Compound & Symmetry & Case & Theory & Remark & Result \\
\hline
one Ru atom replacing an Si atom in the topmost plane of the C54-TiSi2(131) surface terminated by both Si and Ti & - & axis convention a < b < c & rev-vdW-DF2 & - & z(Ru) − z(top atoms of clean surface) -0.13 angstrom; distance of Ru from the ideal lattice position 0.32 angstrom; closest ruthenium–titanium contact distance 2.45 angstrom; closest ruthenium–silicon contact distance 2.55 angstrom; q_Bader(Ru) -0.83 e; maximum host-atom displacement 0.19 angstrom \\
amorphous mixed oxide of indium, gallium and zinc in the atomic proportions 2:1:2 & - & O atom (bonded to 2 In and 1 Ga; 3.77 Å from the defect) at interstitial H (charge +1; as a hydroxyl; nearest metals In at 2.5 Å, In at 2.5 Å, In at 2.7 Å, Zn at 3.0 Å and In at 3.3 Å) & LAK on r2SCAN geometries & such values missed their lab check; a learned potential made the glass & ¹⁷O C_Q 4.33 MHz \\
rock salt AlN with Fe on 8.33% of the cation sites & - & stress-free, one quasi-random Al44Fe4N48 cell & r2SCAN & the same calculation in r2SCAN+rVV10 missed its lab check; an electronic state is unsure & energy relative to the wurtzite phase 348.5 meV per formula unit \\
AlSc & Pm-3m & vacancy-mediated migration of Co, substitutional on the Al site, paired with an Al vacancy, chemical potentials limited by the elemental phases or spontaneous vacancy formation, competing compounds neglected & PBEsol on r2SCAN geometries & the same calculation in r2SCAN missed its lab check; the whole cell distorts, so it may depend on the cell's size; an upper bound; diffusion in real samples may be far faster & Ea for diffusion, equilibrium cv, Sc-rich 2.96 eV; Ea for diffusion, equilibrium cv, Al-rich 3.89 eV \\